Formula  Symmetry  Functional  Remark  Energy of mixing ΔE_mix (reference states: Ba2UMnO6 and Ba2UMnS6, both in space group Fm-3m) [meV per atom]
Ba2UMnS4O2  I4/mmm  HSE06  doubtful: it includes the strain energy of another functional's geometry  -113.7